Simulation summary

Calculations on C at the Si site near the SiO$_{2}$/polar 4H-SiC interfaces, model no. 3 (interface 1, 4H-SiC (0001) (Si face)/amorphous SiO$_{2}$, d = 1.7 Å into the SiO$_{2}$, site bonded to 4 O atoms) with TASK (remark: one site in one model; shallow levels aren't counted) yield a stable charge with the Fermi level at the VBM of 4H-SiC of 0.00 e and a stable charge with the Fermi level at the CBM of 4H-SiC of -2 e.
Calculations on a vacancy on the Si site near the Al$_{2}$O$_{3}$-on-4H-SiC(0001) interface (1.4 Å deep in 4H-SiC from interface 2, Al$_{2}$O$_{3}$ on the (000$\bar{1}$) C face, 4-fold C-coordinated site) with HISS (remark: one site in one model; shallow levels aren't counted; the defect moves or rebonds away from this site; includes a wider rearrangement of the stack) yield a stable charge with the Fermi level at the VBM of 4H-SiC of 2 e and a stable charge with the Fermi level at the CBM of 4H-SiC of 0.00 e.